Relaxed structures from a DFT study of a recoiling Sb atom in Sb2Te3; tetradymite structure, bonded to 6 Te, 140-atom cell at 0 K, at r2SCAN+rVV10's lattice, 18° from pointing at a bonded neighbour, on a line that passes 0.9 Å from the Te atom 2.8 Å ahead

They can include metastable forms, forms that only their symmetry keeps from distorting, and reference structures, such as a clean host or a free molecule. Many lattices were held, and may come from another functional. Learned potentials proposed many of the starting structures, and made any amorphous part.

A supercell after a recoil (56 Sb and 84 Te atoms), relaxed in r2SCAN:
140
Lattice="-10.7144 -8.6604 -10.3616 -6.4286 13.6091 -10.3616 8.5715 -12.3719 -10.3616" pbc="T T T"
Te -6.532 -6.234 -27.347
Te -8.671 -7.443 -24.358
Te -10.842 -3.726 -24.368
Te -6.543 -3.73 -24.356
Te -2.254 -3.696 -24.352
Te -12.995 -0.013 -24.352
Te -6.471 -11.234 -24.318
Te -4.392 -7.416 -24.342
Te -4.237 -14.947 -23.919
Sb -2.227 -8.617 -22.669
Sb -6.546 -8.543 -22.655
Sb -4.433 -4.869 -22.655
Sb -2.371 -1.185 -22.717
Sb -8.674 -4.844 -22.636
Sb -10.863 -1.241 -22.605
Sb -6.621 -1.138 -22.558
Sb -4.446 -12.596 -22.29
Te -0.125 -9.95 -20.659
Te -6.544 -6.196 -20.687
Te -2.259 -6.246 -20.708
Te -8.725 -2.48 -20.695
Te -4.452 -2.488 -20.709
Te -0.214 -2.44 -20.7
Te -10.828 1.186 -20.66
Te -6.622 1.236 -20.741
Te -2.381 1.256 -20.682
Te -2.235 -13.651 -20.554
Te -4.392 -9.876 -20.587
Te 1.966 1.233 -20.649
Sb -8.719 -7.513 -18.751
Sb -0.115 -7.505 -18.78
Sb -10.924 -3.867 -18.805
Sb -0.262 0.111 -18.755
Sb -15.215 3.821 -18.813
Sb -2.296 -18.577 -18.686
Sb -6.529 -11.132 -18.671
Sb -4.413 -7.477 -18.672
Sb -6.637 -3.714 -18.68
Sb -2.394 -3.691 -18.695
Sb 1.689 -3.59 -18.707
Sb -4.484 0.134 -18.663
Sb -13.145 0.263 -18.703
Sb -4.39 -14.896 -18.625
Sb -0.061 -14.946 -18.613
Sb -2.28 -11.135 -18.637
Sb -2.436 3.665 -18.608
Sb -10.614 3.609 -18.341
Te -8.832 -0.04 -17.902
Te 2.046 -8.781 -17.063
Te -8.755 -4.992 -17.053
Te 1.851 -1.088 -17.06
Te -0.098 -12.438 -16.962
Te -6.561 -8.671 -16.983
Te -2.259 -8.67 -16.969
Te -0.219 -4.979 -17.029
Te -4.486 -4.949 -16.997
Te -2.356 -1.254 -17.033
Te -4.534 2.46 -17.023
Te -0.189 2.479 -16.993
Te -12.925 2.603 -17.006
Te -6.585 6.039 -16.992
Te -2.258 -16.131 -16.944
Te -4.406 -12.4 -16.943
Te -11.506 -1.539 -16.884
Te -10.715 6.124 -16.894
Te -6.524 -1.276 -16.81
Sb 3.894 -3.673 -16.706
Sb -8.832 2.327 -16.243
Te -10.626 1.294 -14.254
Te -2.275 -6.298 -14.055
Te -0.114 -2.583 -14.052
Te -2.319 -13.657 -13.998
Te 1.948 -13.603 -14.011
Te -4.431 -9.954 -14.004
Te -0.18 -9.955 -14.037
Te -8.681 -9.916 -14.007
Te 4.148 -9.883 -13.984
Te -6.56 -6.271 -14.009
Te 2.076 -6.255 -14.024
Te -4.395 -2.626 -14.028
Te -2.24 1.137 -14.018
Te -6.45 1.179 -13.989
Te -4.422 4.921 -13.994
Te -8.653 4.977 -13.955
Te -6.592 8.683 -14.032
Te -10.811 -6.174 -13.907
Te -8.695 -2.57 -13.938
Sb 6.267 -11.084 -12.36
Sb 1.983 -3.84 -12.374
Sb -8.584 -0.086 -12.397
Sb -0.085 -0.087 -12.384
Sb -6.566 11.156 -12.398
Sb -2.308 -11.189 -12.31
Sb -0.189 -7.566 -12.287
Sb -8.583 -7.513 -12.283
Sb -6.489 -3.858 -12.307
Sb -2.23 -3.895 -12.32
Sb -4.32 -0.177 -12.329
Sb -2.238 3.7 -12.321
Sb -4.409 7.427 -12.327
Sb -8.698 7.479 -12.264
Sb -6.506 -11.218 -12.194
Sb 1.847 -11.184 -12.202
Sb -4.294 -7.572 -12.242
Sb 4.009 -7.583 -12.151
Sb -6.514 3.68 -12.243
Sb -10.733 -3.833 -12.043
Te -2.19 -8.726 -10.401
Te -0.084 -5.041 -10.351
Te -2.224 -1.436 -10.402
Te -4.398 2.289 -10.391
Te -0.115 2.377 -10.371
Te -2.324 6.163 -10.361
Te -4.486 9.922 -10.392
Te -6.481 -8.737 -10.282
Te 1.911 -8.726 -10.313
Te -4.374 -5.06 -10.336
Te 4.148 -4.978 -10.265
Te -6.563 -1.342 -10.341
Te 2.057 -1.299 -10.311
Te -6.53 6.181 -10.26
Te 6.289 -8.717 -10.227
Te -8.577 -5.08 -10.172
Sb -2.23 0.96 -8.464
Sb -4.386 4.649 -8.506
Sb -4.367 -2.608 -8.392
Sb -0.056 -2.594 -8.384
Sb -6.57 1.1 -8.366
Sb -6.507 -6.299 -8.326
Sb -2.164 -6.307 -8.272
Sb 1.9 -6.349 -8.155
Te -2.2 3.346 -6.799
Te -2.24 -3.785 -6.667
Te -4.383 -0.124 -6.695
Te -0.102 -0.113 -6.685
Te 4.112 -7.495 -6.552
Te -6.481 -3.798 -6.617
Te 2.029 -3.768 -6.623
Te -3.597 6.173 -6.031
Te -2.313 -1.2 -3.676

A supercell after a recoil (56 Sb and 84 Te atoms), relaxed in r2SCAN:
140
Lattice="-10.7144 -8.6604 -10.3616 -6.4286 13.6091 -10.3616 8.5715 -12.3719 -10.3616" pbc="T T T"
Te -6.517 -6.299 -27.355
Te -4.455 -7.453 -24.351
Te -10.81 -3.742 -24.384
Te -6.56 -3.685 -24.366
Te -2.299 -3.718 -24.428
Te -12.921 -0.043 -24.433
Te -4.436 -14.932 -24.34
Te -8.673 -7.423 -24.32
Te -6.533 -11.157 -24.171
Sb -2.308 -1.256 -22.757
Sb -2.311 -8.735 -22.672
Sb -4.413 -4.95 -22.703
Sb -4.372 -12.557 -22.607
Sb -8.699 -4.822 -22.619
Sb -10.811 -1.194 -22.592
Sb -6.57 -1.2 -22.63
Sb -6.598 -8.518 -22.539
Te -0.124 -9.994 -20.767
Te -2.274 -6.239 -20.753
Te -0.147 -2.506 -20.798
Te 2.043 1.181 -20.766
Te -10.864 1.255 -20.787
Te -2.241 -13.691 -20.704
Te -4.412 -9.966 -20.663
Te -6.54 -6.174 -20.68
Te -8.683 -2.452 -20.68
Te -4.418 -2.504 -20.684
Te -2.287 1.188 -20.679
Te -6.58 1.208 -20.634
Sb 2.024 -3.768 -19.094
Sb -0.12 -7.561 -18.854
Sb -2.258 -11.216 -18.758
Sb -4.383 -7.477 -18.76
Sb -10.841 -3.668 -18.766
Sb -2.294 -3.705 -18.817
Sb -0.178 0.001 -18.807
Sb -12.927 0.182 -18.786
Sb -2.227 -18.664 -18.709
Sb -0.072 -14.947 -18.745
Sb -6.533 -11.169 -18.669
Sb -4.41 -0.051 -18.685
Sb -14.971 3.646 -18.75
Sb -2.291 3.656 -18.701
Sb -4.358 -14.943 -18.646
Sb -8.687 -7.409 -18.64
Sb -6.53 -3.673 -18.591
Sb -6.684 3.607 -18.435
Te -8.789 0.316 -18.289
Te -0.115 -5.05 -17.193
Te 2.043 -1.303 -17.209
Te -0.094 -12.453 -17.053
Te -2.22 -8.715 -17.075
Te 2.024 -8.74 -17.117
Te -2.196 -1.295 -17.062
Te -12.922 2.47 -17.128
Te -2.2 -16.197 -17.002
Te -4.357 -12.44 -16.997
Te -6.523 -8.682 -17.003
Te -4.356 -5.002 -17.045
Te -8.728 -4.928 -16.981
Te -10.907 -1.183 -16.956
Te -4.383 2.395 -16.951
Te -0.08 2.379 -17.033
Te -10.87 6.031 -17.016
Te -6.351 -1.374 -16.851
Te -6.588 6.122 -16.891
Sb -8.802 2.545 -16.683
Sb 2.2 -3.859 -15.476
Te -6.614 1.154 -14.183
Te -8.681 -9.923 -14.092
Te -4.338 -9.945 -14.058
Te -8.746 4.892 -14.053
Te -4.382 4.876 -14.084
Te -6.573 8.634 -14.09
Te -2.23 -13.632 -14.004
Te 1.985 -13.601 -14.021
Te 4.121 -9.931 -13.969
Te -6.52 -6.258 -14.035
Te -10.876 -6.238 -14.041
Te -8.694 -2.59 -14.049
Te -4.327 -2.621 -14.015
Te -10.901 1.142 -14.024
Te -2.207 1.156 -14.031
Te -0.129 -9.901 -13.946
Te -2.234 -6.274 -13.934
Te 1.985 -6.26 -13.79
Te -0.093 -2.541 -13.831
Sb -6.452 -11.192 -12.378
Sb -8.714 -0.116 -12.418
Sb -4.356 -0.128 -12.423
Sb -6.569 3.609 -12.449
Sb -8.707 7.406 -12.379
Sb -4.377 7.37 -12.435
Sb -6.526 11.148 -12.431
Sb -2.224 -11.186 -12.289
Sb 1.979 -11.158 -12.256
Sb 6.354 -11.184 -12.321
Sb -8.589 -7.556 -12.258
Sb -4.401 -7.515 -12.316
Sb -10.825 -3.857 -12.334
Sb -6.561 -3.836 -12.302
Sb -0.078 0.057 -12.292
Sb -2.205 3.731 -12.33
Sb 4.185 -7.563 -12.193
Sb -2.304 -3.849 -12.201
Sb -0.335 -7.586 -12.018
Sb 1.995 -3.782 -11.905
Te -6.552 6.093 -10.486
Te -6.526 -8.739 -10.4
Te -8.671 -5.029 -10.364
Te -6.557 -1.318 -10.383
Te -2.295 -1.274 -10.362
Te -4.413 2.377 -10.397
Te -2.266 6.141 -10.423
Te -4.378 9.869 -10.441
Te -2.366 -8.774 -10.269
Te 6.337 -8.742 -10.302
Te -4.42 -5.047 -10.309
Te -0.1 2.488 -10.309
Te 2.019 -8.744 -10.248
Te -0.152 -5.03 -10.201
Te 4.198 -5.045 -10.211
Te 2.025 -1.231 -10.227
Sb -4.427 4.743 -8.526
Sb -4.433 -2.518 -8.396
Sb -6.562 1.136 -8.41
Sb -2.276 1.197 -8.4
Sb -6.485 -6.339 -8.278
Sb 1.995 -6.271 -8.288
Sb -0.146 -2.502 -8.264
Sb -2.399 -6.298 -8.171
Te -4.356 7.321 -6.885
Te -6.549 -3.785 -6.673
Te -4.413 -0.046 -6.695
Te -2.3 3.682 -6.736
Te 4.192 -7.503 -6.617
Te 2.005 -3.752 -6.611
Te -2.315 -3.734 -6.629
Te -0.136 0.001 -6.627
Te -2.297 -1.247 -3.705
